Formula; System; Theory; Remark; Ground-state P partial charge from intrinsic atomic orbitals [e]
Al2O3 on the In-terminated (001) face of InP; "added P atom (bonded to 3 O at 1.50 to 1.60 Å and 1 P at 2.16 Å; 0.4 Å into the InP from the interface) at P on In's site (charge +2; 0.4 Å into the InP from the interface) in a stack"; HSE06 hybrid DFT; "one small model of the interface; includes a wider rearrangement of the stack; atoms move off their sites"; 1.83